## otherwise Cl-terminated Si(001)-(2×1), reaction SiHCl3(g) → SiCl3* + H* (dissociative adsorption) at the two atoms of one dimer (bare Si and bare Si), computational cell spanning 2.36 nm^2
RPBE//r2SCAN+rVV10 results
remark: r2SCAN+rVV10 missed its lab check on barriers
activation energy from the adsorbed state: 0.91 eV
transition state energy E_TS referenced to the non-interacting reactants: 1.15 eV
reverse barrier: 2.08 eV
overall activation energy (maximum energy increase from any state to any later state): 1.15 eV

## (100) crystal plane of beta-phase ZrF4, as a surface, ligand transfer F* + Hacac → acac* + HF, which hands acac to a top Zr atom (originally bonded to 6 F), in-plane supercell area: 1.54 nm2
ωB97M-V//r2SCAN+rVV10 results
remark: r2SCAN+rVV10 missed its lab check on barriers
activation energy from the adsorbed state: 0.70 eV
apparent activation barrier relative to the separated reactants: -1.29 eV
E_a,rev (from the adsorbed products): 0.28 eV
overall activation barrier including product desorption (maximum energy increase from any state to a subsequent one): 0.89 eV

## H-saturated 4H-SiC(0001), reaction SiH2Cl2(g) + H* → SiH2Cl* + HCl(g) (exchange with a surface group; the two bonds swap partners) at a surface Si atom, 0.98 nm² simulation cell
rev-vdW-DF2//r2SCAN+rVV10 results
remark: not checked against measurements
activation energy from the adsorbed state: 2.87 eV
relative energy of the transition state (zero = separated reactants): 2.67 eV
activation energy of the reverse reaction starting from the adsorbed products: 1.84 eV
effective energy barrier including the desorption step (largest climb from any state to any later state): 2.87 eV

## fluorine-functionalized amorphous SiO2 at a coverage of 4.1 F/nm², reaction BuSH → SBu* + H* (by S-H scission, opening one of the surface's Si-O bonds; BuSH = butanethiol), 1.45 nm² periodic slab model
ωB97M-V//r2SCAN+rVV10 results
remark: r2SCAN+rVV10 missed its lab check on barriers; an unconfirmed saddle; one patch of a glass that a learned potential made; the slab has a lower form
activation barrier from the adsorbed state: 1.88 eV
ΔE_TS (vs. separated reactants): 1.16 eV

## hydroxylated monoclinic ZrO2(-111), with 4.5 bridging OH per nm², reaction O-H* + HfCp(NMe2)3 → O-Hf(C5H5)(NMe2)2* + HNMe2 (HfCp(NMe2)3 = (cyclopentadienyl)tris(dimethylamido)hafnium), 1.33 nm² cell
r2SCAN+rVV10 results
remark: this method missed its lab check on barriers; a lower, reacted state exists; includes a rearrangement of the surface
activation barrier from the adsorbed state: 0.10 eV

## H/GaN(0001), reaction SiH4(g) + H* → SiH3* + H2(g) (exchange with a surface group; the molecule's Si atom gives one of its own H atoms to the leaving group, and takes the surface's) at a surface Ga atom, H on 3 of every 4 surface atoms, 1.05 nm² slab cell
rev-vdW-DF2//r2SCAN+rVV10 results
remark: not checked against measurements; the saddle covers only part of the step
activation energy from the adsorbed state: 1.02 eV
relative energy of the transition state (zero = separated reactants): 0.48 eV
activation energy of the reverse reaction starting from the adsorbed products: 0.83 eV

## bare C54-phase TiSi2(001), reaction Ru(chd)(CO)3 → Ru(chd)(CO)2* + CO* (with further changes of bonds; Ru(chd)(CO)3 = tricarbonyl(1,3-cyclohexadiene)ruthenium), 1.57 nm² periodic slab model
RPBE//r2SCAN+rVV10 results
remark: r2SCAN+rVV10 missed its lab check on barriers; includes a rearrangement of the surface; other bonds change too; the adsorbed molecule has a nearly broken bond; the slab has a lower form
activation barrier from the adsorbed state: 0.92 eV

## amorphous Si3N4 with 4.3 NH2 and 4.3 NH per nm², reaction N-H* + HfCp2Me2 → N-Hf(C5H5)Me2* + CpH (HfCp2Me2 = bis(cyclopentadienyl)dimethylhafnium), 1.16 nm² cell
optB88-vdW//r2SCAN+rVV10 results
remark: r2SCAN+rVV10 missed its lab check on barriers; an approximate top, which may be no true saddle; its edge-sharing tetrahedra may be unusually reactive; one patch of a glass that a learned potential made; the slab has a lower form
activation barrier from the adsorbed state: 1.94 eV
ΔE_TS (vs. separated reactants): 0.96 eV

## Cl-covered Ge(110), reaction GeH4(g) + Cl* → H* + GeH3Cl(g) (exchange with a surface group; the two bonds swap partners) at a surface Ge atom, 1.36 nm² simulation cell
ωB97M-V//r2SCAN+rVV10 results
remark: not checked against measurements; includes the strain of a crowded layer
activation energy from the adsorbed state: 2.07 eV
relative energy of the transition state (zero = separated reactants): 1.85 eV
activation energy of the reverse reaction starting from the adsorbed products: 1.15 eV

## hydroxylated wurtzite ZnO(0001) with 5.6 bridging OH/nm², reaction O-H* + ZnMe2 → O-ZnMe* + CH4 (first ligand exchange), 1.08 nm² simulation cell
ωB97M-V//r2SCAN+rVV10 results
remark: r2SCAN+rVV10 missed its lab check on barriers; a higher saddle may lie on the way; the polar slab has an unscreened field; the saddle covers only a later part of the step
barrier height with respect to the start of the path: 0.65 eV
relative energy of the transition state (zero = separated reactants): -0.43 eV
activation energy of the reverse reaction starting from the adsorbed products: 1.02 eV

## chlorine-terminated Si(001)-2×1 surface, in-plane strain −3.0% (positive = tensile), reaction Ge (second layer) + Si (top layer) → Ge (top layer) + Si (second layer) (direct exchange between the top two layers; the two bonded atoms swap places directly, with no adatom or vacancy to help), 2.22 nm² simulation cell
rev-vdW-DF2//r2SCAN+rVV10 results
remark: not checked against measurements; a structure isn't fully relaxed
activation energy barrier (E_a): 2.75 eV
reverse barrier: 2.44 eV
overall activation energy, largest rise from any state to a later one: 2.75 eV

## clean a-HfO2, etch step SF4(g) → 2 F (each on 1 Hf) + SF2 (on 1 O) (SF4 breaking its S-F bond), in-plane supercell area: 1.19 nm2
r2SCAN+rVV10 results
remark: not checked against measurements; a lower path may exist; no saddle was found; one patch of a glass that a learned potential made
reaction barrier with respect to the path's starting point: 0.00 eV